First-principles data

Q: What does time-dependent LDA give for LaAl3S6 (No. 146)?
A: The TDDFT principal electron energy-loss peak position is 18.3 eV.